Simulation summary

crystal	space group	case	functional	remark	result
Au	Fm-3m	free-standing 0.48 nm thick (111) film, 2 atomic layers, 300 K, current along [1-21]	r²SCAN	not checked against measurements	ballistic conductance normalised to width 5.64 G₀/nm; ballistic conductance per unit cross-sectional area 0.916 ×10¹⁵ S/m²; ballistic conductance per area normalized to the bulk value 1.06; electrical conductivity normalized to the bulk value for the same constant relaxation time 1.06
cubic Ir	#225	freestanding 1.11 nm (111) film, 5 atomic planes, ordered array of 7.8 H adatoms per nm² on the upper surface, at 300 K, current flow in the [1-21] direction	PBEsol on rescaled r2SCAN geometries	not checked against measurements	Sharvin conductance per unit width with EF shifted by -0.2 eV 22.3 G₀/nm; Sharvin conductance per unit width with EF shifted by -0.1 eV 22.8 G₀/nm; Sharvin conductance per unit width with EF shifted by +0.1 eV 20.2 G₀/nm; Sharvin conductance per unit width with EF shifted by +0.2 eV 21.0 G₀/nm